Calculated properties

Calculations on the Mo monomer on Cu(111) with a quarter of the first-layer atoms replaced by Ir with RPBE (remark: not checked against measurements; the adatom is metastable, as it's lower once it enters or rearranges the surface; it may sink or react before it hops; the added element's arrangement is assumed) yield a surface migration energy by the hopping mechanism, easiest direction of 0.749 eV and an energy barrier for the exchange mechanism with a surface atom of 0.836 eV.
With RPBE//rev-vdW-DF2, we obtain for the reaction Ru(CH2CHCHCH2)(PhEt)* → Ru(CH2CHCCH2)(PhEt)* + H* on Ru(10-15) (PhEt: ethylbenzene) a barrier height from the adsorbed reactant to the transition state of 0.76 eV and a transition-state energy relative to the gas-phase reactant of -1.00 eV.
Calculations on a (001) superlattice of rock-salt MgO and BeO (7 and 1 cation planes in turn, stress-free, space group P21) with r2SCAN+rVV10 (remark: not checked against measurements; functionals give different space groups) yield an effective CN of Be atoms of 2.9, a max. Be displacement from ideal site of 0.61 angstrom and a max. O displacement from ideal site of 0.32 angstrom.
Calculations on the vacancy–oxygen complex (V_Al–O_N) in wurtzite aluminum nitride [P63mc, hexagonal] (charge 0, spin 1, about Cs symmetry, nucleus: N with 3 Al at 1.82 to 1.83 Å, 3.36 Å from the atom with the most spin) with DD-PBE0 on HSE06 geometries yield a ¹⁴N Fermi contact hyperfine constant of 10.0 MHz, a nitrogen-14 anisotropic hyperfine parameter (A∥ − a)/2 of 5.86 MHz, a ¹⁴N nuclear quadrupole coupling constant of 1.43 MHz and a net spin within the atom's Voronoi cell of 0.243 electrons.
Calculations on the second intermediate in the aqueous cleavage of the Si-O bond of Si(OSiH3)2(OCH3)-OSiH3 (a cluster model of SiO2) by water (3 further explicit waters, in pure water, associative path; at this point: adduct) with ωB97M-V/SMD//B3LYP-D4 yield a WBI of the Si–O bond to the leaving group of 0.56, an IAO charge on the central Si atom of 1.84 e and a leaving-oxygen IAO charge of -1.03 e.
Calculations on the vacancy–vacancy complex (V_O–V_Ga) in InGaZnO4 (IGZO) [P2/m, monoclinic] (chemically ordered cations, lowest-energy relaxed structure in each charge state) with HSE (remark: the supercell may bias an open shell's anisotropy; not checked against measurements) yield a ΔEf (q = 0) at a hydrostatic volume change ΔV/V0 = -1.5% of 56 meV, a ΔEf (q = 0) at a hydrostatic volume change ΔV/V0 = +1.5% of -87 meV, an E_form(ε_biax = -2%) − E_form(ε_biax = 0), (001) plane, q = 0 of 167 meV, an E_form(ε_biax = +2%) − E_form(ε_biax = 0), (001) plane, q = 0 of -235 meV, a formation energy change ΔE_form of the defect in charge state 0 (uniaxial stress ∥ [100], -1% strain) of 16 meV and a formation energy change ΔE_form of the defect in charge state 0 (uniaxial stress ∥ [100], +1% strain) of -22 meV.
Calculations on Sc- and Nb-codoped o-ZrO2 (Pca2₁), Sc at 3.12% and Nb at 3.12% of the cation sublattice (relaxed lattice parameters and positions (zero stress), one Zr30ScNbO64 SQS, no configurational averaging) with LDA (remark: not checked against measurements) yield an a-axis lattice parameter of 5.207 angstrom, a cell length b of 5.008 angstrom and a unit-cell parameter c of 5.025 angstrom.
Calculations on Zn in fcc Ir at the Σ = 11 symmetric tilt boundary, GB plane (113), rotation axis [1-10] (area per solute atom of 0.86 nm²) with r²SCAN (remark: this method missed its lab check) yield a ΔE_seg for the most stable segregation site, bulk Ir substitutional reference (negative = attractive) of -0.25 eV.
Calculations on the gas-phase reaction SiI3N(C(CH3)(NCH3))(CH3) → SiI3NHCH3 + CH3NCCH2 with RPBE//PBE0-D3(BJ) (remark: not checked against measurements) yield a ΔH_rxn at 298 K of 96.9 kJ mol⁻¹.
Calculations on the aluminum self-interstitial (Al_i) in AlPt [P213, cubic] with PBEsol + transition-state theory with r2SCAN vibrations (remark: the same calculation in r2SCAN missed its lab check on diffusion in compounds; its lowest form is Al on Pt's site plus Pt interstitial) yield a log₁₀ of the defect's own diffusivity (cm²/s, not multiplied by defect concentration) at 300 °C of -6.5.
With PBEsol ΔSCF on r2SCAN geometries, we obtain for an O atom (bonded to 3 Hf at 2.09 to 2.33 Å and 1 Ta at 2.10 Å; 2.0 Å into the amorphous HfO2 from the electrode's outer plane) in a stack of metal-insulator-metal stack (amorphous HfO2, TaN(001) electrodes, O excess of 4.8 atoms/nm²) (remark: atoms' shifts narrowly missed their lab check; one small model of the interface; the stack has a lower, rebuilt form; the shift's zero is unsure by a few tenths of an eV) an O 1s core-level shift with respect to the mean binding energy in a-HfO2 3–5.5 Å from the metal of 0.08 eV, an initial-state term of ΔEB(O 1s) relative to the mean EB at 3–5.5 Å from the metal in the a-HfO2 of 0.27 eV and a final-state (relaxation) component of the O 1s chemical shift referenced to the mean peak position in amorphous HfO2 at 3 to 5.5 Å from the metal of -0.19 eV.
With LAK + Boltzmann transport with a constant mean free path, we obtain for Ni12P7Y2 [P-6, hexagonal] (r2SCAN-optimized geometry) (remark: the same calculation in r2SCAN missed its lab check; so anisotropic that a polycrystal's value can lie far from the mean) a Hall carrier density at 295 K from the absolute value of the average Hall coefficient of 1.23 ×10²² cm⁻³ and a carrier Hall mobility normalised to a mean free path of 1 nm at 295 K of 1.83 cm2/V·s.